| Crystal | Symmetry | System | Functional | Remark | Result |
|---|---|---|---|---|---|
| PuAl3 | R-3m | +3.6% uniaxial strain along [11-20], other dimensions held | GGA-PBEsol | not the ground state | average DOS within approximately ±0.4 eV of the Fermi level 1.718 states/eV per atom; spin polarization near the Fermi level 72.60 %; maximum local spin moment 4.841 μ_B; tension-positive uniaxial stress 4.298 GPa |
| Pt10CdIn | Cmmm | -0.8% biaxial strain in the (001) plane | GGA-PBEsol | - | average DOS within approximately ±0.4 eV of the Fermi level 0.855 states/eV per atom; energy difference ΔE with respect to the unstrained lattice 1.510 meV/atom; mean in-plane stress (negative in compression) -1.811 GPa |
| Fe2CoPt8 | C2/m | - | r²SCAN | - | average DOS within approximately ±0.4 eV of the Fermi level 0.641 states/eV per atom; spin polarization near the Fermi level -18.06 %; maximum local spin moment 3.378 μ_B |
| AlBNAs | P3m1 | at the lattice parameters of AlBNP | r²SCAN | - | average DOS within approximately ±0.4 eV of the Fermi level 0.182 states/eV per atom |
| HfSi6C3Ge4 | R3m | - | SOGGA | - | average DOS within approximately ±0.4 eV of the Fermi level 0.200 states/eV per atom |
| Pd10InHgSe2 | I4/mmm | - | OFR2 | - | average DOS within approximately ±0.4 eV of the Fermi level 0.371 states/eV per atom |
| Ta6NbWC4N4 | Fmm2 | - | r2SCAN+SOC | - | average DOS within approximately ±0.4 eV of the Fermi level 0.422 states/eV per atom |
| B7N5P2 | R3m | +1.5% biaxial strain in the (11-20) plane, other dimensions held | r²SCAN | - | average DOS within approximately ±0.4 eV of the Fermi level 0.048 states/eV per atom; energy difference ΔE with respect to the unstrained lattice 7.079 meV/atom; mean in-plane stress (negative in compression) 10.53 GPa |